First-principles data

At the HSE06-D3(BJ) on r2SCAN+rVV10 geometries level, one H2 molecule on free-standing monolayer 1H-MoS2 with two neighbouring S vacancies in the upper face (upper-face physisorption minimum) (remark: the molecule can also react with the sheet) shows a computed Eg at Γ (79-atom periodic sheet) of 1.47 eV.
According to HSE06-D3(BJ) on r2SCAN+rVV10 geometries, one S atom on free-standing monolayer 1H-WS2 with two S vacancies, one in each face and as close as they can be (where it lands) has a computed Eg at Γ (79-atom periodic sheet) of 1.93 eV.